CH3GeNO (space group Pnma, No. 62), under 4 GPa; LDA; reciprocal of the direction-averaged inverse hole effective mass: 2.345 m0
Sr3ZrTi2O9 (space group P-3m1, No. 164); PBEsol (remark: doubtful); reciprocal of the direction-averaged inverse hole effective mass: 1.166 m0
C6H16Al2Cl4N2 (space group P-1, No. 2); TASK; reciprocal of the direction-averaged inverse hole effective mass: 3.483 m0
K2PbAs2 (space group Ibam, No. 72); mBJ (remark: doubtful); reciprocal of the direction-averaged inverse hole effective mass: 1.005 m0
NaAuSe (space group Cmcm); r2SCAN; reciprocal of the direction-averaged inverse hole effective mass: 0.707 m0
NaAlCr2O8 (space group C2/m, No. 12); PBEsol (remark: doubtful); reciprocal of the direction-averaged inverse hole effective mass: 1.937 m0
1T-HfS2 (space group P-3m1), +2% uniaxial strain along [0001]; vdW-DF-C09; reciprocal of the direction-averaged inverse hole effective mass: 0.696 m0; ΔE vs. the undeformed cell: 1.153 meV per atom; axial stress under uniaxial loading (tensile positive): 0.801 GPa
nitrogen(II) oxide (space group P2_1/c, No. 14); rev-vdW-DF2 (remark: doubtful); reciprocal of the direction-averaged inverse hole effective mass: 5.904 m0